First-principles data

With r2SCAN-D4//ωB97X-D3(BJ), we obtain for the gas-phase reaction SiCl3(CH2CH2CH3) + Si(OH)2(OSiH3)2 → Si(OH)(OSiH3)2(OSiCl2(CH2CH2CH3)) + HCl (second reactant: a molecular model of a geminal silanol; surface modeled: silica) (remark: not checked against measurements) an enthalpy change from reactants to products at 298 K of -39.2 kJ/mol.

Calculations on the (10-13)[1-210] symmetric tilt grain boundary of hcp Re with r2SCAN meta-GGA (remark: this method missed its lab check) yield a grain boundary energy of 0.571 J/m2 and an excess volume per area, ΔV/A of 0.07 Å.

Calculations on the reaction Rh(C2H4)* → Rh* + C2H4* on Rh(211) with harmonic transition-state theory on rev-vdW-DF2 (remark: this method missed its lab check on barriers; the saddle is mainly another motion than the bond's breaking) yield a log₁₀ of the forward rate constant kf (s⁻¹) at 200 °C of 7.5, a log₁₀ of the forward rate constant kf (s⁻¹) at 300 °C of 8.4, a log₁₀ of the forward rate constant kf (s⁻¹) at 400 °C of 9.0 and a log10 of the site-normalized backward rate constant in s⁻¹ at unit coverages, 300 °C of 8.3.

Calculations on decohesion at a (0001) layer of scandium atoms substituting for cobalt in Co (cobalt metal) (P6_3/mmc) (4.78 Sc per nm² or 1 per 4 primitive cells of the plane, neutral cell, cut between atomic planes 1.98 Å apart, with Sc in the crystal before cleaving) with DFT (PBEsol) yield a net Bader charge of scandium of 1.25 e, a shortest Sc-Co interatomic distance of 2.457 Å, a Sc site moment, m(Sc) of 0.21 μB and an expansion perpendicular to the sheet of 0.22 Å.

Calculations on the gas-phase reaction Al(C2H5)2(CH3O) → Al(C2H5)(CH3O)(CH2) + CH3 with ωB97M-V//PBE0-D3(BJ) (remark: not checked against measurements) yield a molar enthalpy of reaction at 298 K of 345.9 kJ/mol.

Calculations on a surface Hf atom (bonded to 6 O, and to O of the adsorbate; 1.8 Å below the adsorbate-free surface's top heavy atom) beside intact adsorbed iPrOH on hydroxylated monoclinic HfO2 (-111) facet with 2.3 terminal OH and 2.3 μ-OH groups per nm² (coverage 0.76 per nm²) with PBEsol ΔSCF on r2SCAN+rVV10 geometries (remark: its lab check passed, but had no case like this; less sure for a transition metal in a compound) yield a Hf 4f7/2 core-level shift with respect to the substrate line of 0.15 eV.

With harmonic transition-state theory on r2SCAN+rVV10//rev-vdW-DF2, we obtain for the reaction CH3NC(CH3)NC* + O* → CH2NC(CH3)NC* + OH* on the Ru(0001) surface (remark: the same calculation in rev-vdW-DF2 missed its lab check on barriers) a base-10 logarithm of the per-site forward rate constant in s⁻¹ at 200 °C and unit coverages of -1.1, a base-10 logarithm of the per-site forward rate constant in s⁻¹ at 300 °C and unit coverages of 1.3, a base-10 logarithm of the per-site forward rate constant in s⁻¹ at 400 °C and unit coverages of 3.0 and a log10 of the site-normalized backward rate constant in s⁻¹ at unit coverages, 300 °C of 4.6.

Calculations on a substitutional vanadium impurity next to a lattice vacancy in Al (aluminium) (Fm-3m) (in the lowest form on its migration path) with DFT (PBEsol) yield an on-site magnetic moment of the solute of 0.0 μB and a defect-induced magnetic moment change ΔM of 0.0 μB.

Calculations on MoOCl4 adsorbed on monolayer MoS2 (freestanding) (coverage 0.72 per nm², intact) with RPBE-D3//r2SCAN+rVV10 (remark: not checked against measurements; the gap nearly closes, so it's sensitive to the cell and method) yield an adsorption energy E_ads (negative = exothermic) of -0.64 eV.

Calculations on the In_Si–Zn_Si complex in elemental silicon-I (charge 0, spin 1/2, about Cs symmetry, nucleus: In with 3 Si at 2.52 to 2.54 Å and 1 Zn at 2.89 Å, part of the defect, 3.94 Å from the atom with the most spin) with PBEsol on HSE06 geometries (remark: the cell is far too small for this state) yield a ∫(ρ↑ − ρ↓) dV over the atom's Voronoi cell of 0.021 electrons.

With r2SCAN meta-GGA, we obtain for the near-interface arsenic dangling bond (backed by two gallium atoms and one aluminum atom) in a stack of Al2O3 on arsenic-terminated GaAs(001) (1.0 Å into the GaAs from interface 2, the lower As-terminated (001) face of GaAs against Al2O3, total charge 0, reaction: among the atoms of As• + HF, a step that breaks As-H and Al-F and forms As-H and Al-F) (remark: one path at one site in one model; a more direct path may be much lower; an end point may not be fully relaxed; more than one step, with one saddle converged; not checked against measurements) an energy of the transition state relative to the neutral passivated site alone and a free H atom of -1.15 eV.

With r2SCAN meta-GGA, we obtain for Ge on Si's site next to Ge on Si's site in alpha-quartz SiO2 (P3221) (charge 0) (remark: such values missed their lab check) an initial-state O 1s BE shift vs. pristine bulk (one atom, 0.7 Å from defect center) of 0.47 eV, a ΔEB(O 1s) relative to the perfect crystal (initial state, mean of 2 atoms 2.3 Å from the defect centre) of 0.25 eV, an initial-state O 1s BE shift vs. pristine bulk (one atom, 2.7 Å from defect center) of 0.22 eV, an initial-state O 1s BE shift vs. pristine bulk (one atom, 2.8 Å from defect center) of 0.22 eV, a ΔEB(O 1s) relative to the perfect crystal (initial state, mean of 2 atoms 2.9 Å from the defect centre) of 0.21 eV and a ΔEB(Si 2p) relative to the perfect crystal (initial state, mean of 2 atoms 3.5 Å from the defect centre) of -0.01 eV.